Computed values

Within r²SCAN+rVV10, Bi5Sb3 in R3m is found to have a bulk elastic modulus of 38 GPa.
Sr2TiNbO6 in P4/mmm was studied in DFT-LDA, where its bulk elastic modulus equals 201 GPa.
Within PET-OMat-S (machine-learned potential), IrCo2Ni in No. 123 (remark: not the ground state) is found to have a bulk elastic modulus of 154 GPa.
Within DFT-LDA, ordered Si0.5Ge0.5 in No. 44 is found to have a bulk elastic modulus of 85 GPa.